Simulation summary

| formula | symmetry | case | method | hydrolysis reaction energy ΔE for NH3 generation [eV per H₂O] |
|---|---|---|---|---|
| C1 N3 Zr4 | No. 166 | anion: N | r²SCAN | -1.68 |